Task: estimate the r2SCAN result for Rb2PbSb2 (Ibam) (on the lattice of Cs2PbSb2).
Answer: wavenumber of the lowest-lying optical phonon at the Brillouin zone centre (negative if imaginary) 32.38 cm-1

Task: estimate the PBEsol result for Ga₅N₄Sb (Imm2, No. 44).
Answer: bulk modulus K 121 GPa

Task: estimate the r2SCAN result for MgZn₆Te₇ (R3m, No. 160).
Answer: hole conductivity effective mass (directional harmonic mean) 0.279 m_e

Task: estimate the HSE06 result for Rb₂LiScCl₆ (Fm3̄m, No. 225).
Answer: mean atomic volume 26.2 Å³/atom

Task: estimate the HSE06 result for Hf₅Ta₃V₄ (I4mm, No. 107).
Answer: mean atomic volume 18.4 Å³/atom

Task: estimate the r2SCAN+D3(BJ)-ATM result for TiTaSe (P4/nmm).
Answer: DOS within ~0.4 eV of EF 0.554 states/eV per atom

Task: estimate the SevenNet-l3i5 (machine-learned potential) result for WCoGe (P6₃mc, No. 186).
Answer: mean atomic volume 13.7 Å³/atom

Task: estimate the optB86b-vdW result for GaAlB₂P₄ (Amm2, No. 38).
Answer: calculated smallest direct gap 0.781 eV

Q: What does PBEsol give for B20 RuGe (+1% strain applied along the [111] axis)?
A: The strain-induced change in total energy is 1.281 meV per atom and the uniaxial tensile stress (negative in compression) is 2.938 GPa.

Q: What does HSE12s give for Ta₃NbRh₄ (I4/mmm, No. 139)?
A: The DOS within ~0.2 eV of EF is 0.631 states/eV per atom.

Task: estimate the PBEsol result for Ag₄Ti₂S₂Te₃Se (P1, No. 1).
Answer: heat of formation -0.43 eV atom⁻¹

Q: What does rSCAN give for Al₂SiTe (I4̄2d, No. 122)?
A: The hole conductivity effective mass (directional harmonic mean) is 0.268 m_e.

Task: estimate the HSEsol result for Mg₂Cd₂STe₃ (Cm, No. 8) (at 1.5 GPa).
Answer: mean atomic volume 29.7 Å³/atom

Q: What does HSE06 give for TaWMo₂As₄ (Amm2, No. 38)?
A: The calculated energy band gap is 0.00 eV.

Task: estimate the r2SCANh result for BeZnS2 (P-4m2).
Answer: calculated energy band gap 4.14 eV

Task: estimate the MS-PBEl result for Ta₄Rh₃ (P6/mmm, No. 191).
Answer: DOS within ~0.2 eV of EF 0.747 states/eV per atom

Task: estimate the PBEsol result for NaLiMgCl₄ (P2/m, No. 10).
Answer: Voigt–Reuss–Hill shear modulus 13.97 GPa, isotropic Young's modulus in the Voigt–Reuss–Hill (VRH) scheme 34.67 GPa, maximum zone-centre phonon frequency ω_max of the modelled cell 344.2 cm-1, excess enthalpy over a mechanical mixture of Cmmm Li₂MgCl₄ and Cmmm Na₂MgCl₄ -1.050 meV per atom, Poisson's ratio (Hill) 0.241 and longitudinal sound speed in the polycrystalline material 4.342 km s⁻¹

Task: estimate the MGGAC result for In₄AlAs₄Sb (R3m, No. 160).
Answer: me* 0.08 m_e

Task: estimate the SevenNet-l3i5 (machine-learned potential) result for Ni₅AlAs (P4/mmm, No. 123).
Answer: heat of formation -0.37 eV atom⁻¹

Q: What does r2SCAN give for LiZn₂GaSe₄ (I4̄2m, No. 121)?
A: The calculated energy band gap is 2.23 eV.

Q: What does r2SCAN give for CuSbN2 (I-42d) (remark: without LO-TO splitting)?
A: The highest-frequency Γ mode without LO–TO splitting is 637 cm-1.

Q: What does r2SCAN give for Pb3GeO8 (R-3)?
A: The mean atomic volume is 11.7 Å³/atom.

Task: estimate the WC result for MgAu₂S₄ (I4₁/a, No. 88).
Answer: calculated energy band gap 0.48 eV

Q: What does r2SCAN give for SrCu₃SO₃ (Pm, No. 6) (remark: doubtful)?
A: The heat of formation is -1.04 eV atom⁻¹.